According to DD-RSH-CAM, the Na interstitial in diamond (C) (remark: the carriers may be the host's own; a lower state may be missing; this method missed its lab check on levels) has a full width at half maximum of the emission band at room temperature for hole capture at charge 0 of 0.72 eV.
According to HSE06, Ba substituting for Zr in monoclinic O2Zr (remark: a charge may not be stable) has an emission linewidth at room temperature for electron capture by the -1 charge state of 0.84 eV.
According to DD-RSH-CAM, Mo on Hf's site in monoclinic HfO2 in P21/c has an emission linewidth at room temperature for electron capture by the +1 charge state of 0.77 eV.
According to HSE06, the Ru interstitial in 2H-MoSe2 in P63/mmc, hexagonal (remark: a lower state may be missing; a charge may not be stable; this method missed its lab check on levels) has an emission linewidth at room temperature for electron capture by the +1 charge state of 0.17 eV.
According to HSE06, C substituting for N in AlN (remark: not checked against measurements) has an emission linewidth at room temperature for electron capture by the 0 charge state of 0.66 eV.
According to HSE06, the W interstitial in cubic Dy2O3 (remark: a lower state may be missing; this method missed its lab check on levels) has a full width at half maximum of the emission band at room temperature for hole capture at charge +2 of 0.58 eV.
At the HSE06 level, C on N's site in ScAl7N8 in Cm (an ordered alloy, on the 4b site with 3 Al + 1 Sc neighbours at a mean 1.91 Å) (remark: not checked against measurements) shows an emission linewidth at room temperature for electron capture by the 0 charge state of 0.59 eV.
At the DD-RSH-CAM level, Cr substituting for Zn in SeZn (remark: this method missed its lab check on levels) shows an emission linewidth at room temperature for electron capture by the +1 charge state of 0.36 eV.
At the HSE06 level, the Co interstitial in α-Ga2O3 in R-3c, rhombohedral (remark: a lower state may be missing; this method missed its lab check on levels) shows a full width at half maximum of the emission band at room temperature for hole capture at charge +1 of 0.72 eV.
According to HSE06, the C interstitial in cubic BN (remark: a lower state may be missing; this method missed its lab check on levels) has an emission linewidth at room temperature for electron capture by the +1 charge state of 0.71 eV.
At the HSE06 level, Mg substituting for In in monoclinic Al7InN8 in Cm, monoclinic (an ordered alloy) (remark: not checked against measurements) shows an emission linewidth at room temperature for electron capture by the 0 charge state of 0.59 eV.
At the HSE06 level, interstitial Na in α-quartz SiO2 in P3221 (remark: a lower state may be missing; this method missed its lab check on levels) shows a full width at half maximum of the emission band at room temperature for hole capture at charge 0 of 1.14 eV.
According to HSE06, Mg substituting for Si in alpha-N4Si3 in P31c, trigonal (on the 6c site with 4 N neighbours at a mean 1.73 Å) has an emission linewidth at room temperature for electron capture by the -1 charge state of 0.68 eV.
At the DD-RSH-CAM level, interstitial Al in wurtzite CdS in P63mc (remark: a lower state may be missing; the guest may have taken a host atom's site; a charge may not be stable; this method missed its lab check on levels) shows a full width at half maximum of the emission band at room temperature for hole capture at charge +2 of 0.41 eV.
At the DD-RSH-CAM level, the Mo interstitial in B-O5Ta2 (remark: a lower state may be missing; this method missed its lab check on levels) shows an emission linewidth at room temperature for electron capture by the +5 charge state of 0.74 eV.
According to HSE06, Sb on Se's site in Zn4SeS3 in P-43m (an ordered alloy) (remark: not checked against measurements) has an emission linewidth at room temperature for electron capture by the 0 charge state of 0.39 eV.
At the DD-RSH-CAM level, Ba substituting for Y in cubic O3Y2 in Ia-3, cubic (on the 8a site with 6 O neighbours at a mean 2.28 Å) (remark: a charge may not be stable; this method missed its lab check on levels) shows an emission linewidth at room temperature for electron capture by the 0 charge state of 0.70 eV.
At the HSE06 level, the Ag interstitial in 4H-CSi in P63mc, hexagonal (remark: a lower state may be missing; this method missed its lab check on levels) shows an emission linewidth at room temperature for electron capture by the +2 charge state of 0.46 eV.
At the DD-RSH-CAM level, Sr substituting for Ga in rhombohedral GaInO4Zn in R3m, rhombohedral (remark: a lower state may be missing; this method missed its lab check on levels) shows an emission linewidth at room temperature for electron capture by the 0 charge state of 0.66 eV.
At the DD-RSH-CAM level, Sn substituting for Nb in zeta-Nb2O5 (remark: this method missed its lab check on levels) shows an emission linewidth at room temperature for electron capture by the 0 charge state of 0.79 eV.
At the HSE06 level, Ta substituting for Al in alpha-AlF3 shows an emission linewidth at room temperature for electron capture by the +2 charge state of 0.90 eV.
According to HSE06, interstitial N in 2H-WSe2 in P63/mmc (remark: a lower state may be missing; this method missed its lab check on levels) has an emission linewidth at room temperature for electron capture by the 0 charge state of 0.17 eV.
According to HSE06, W on Al's site in α-Al2O3 in R-3c has a full width at half maximum of the emission band at room temperature for hole capture at charge 0 of 0.77 eV.
According to HSE06, F substituting for O in cuprite (Cu2O) (remark: a charge may not be stable; this method missed its lab check on levels) has an emission linewidth at room temperature for electron capture by the 0 charge state of 0.21 eV.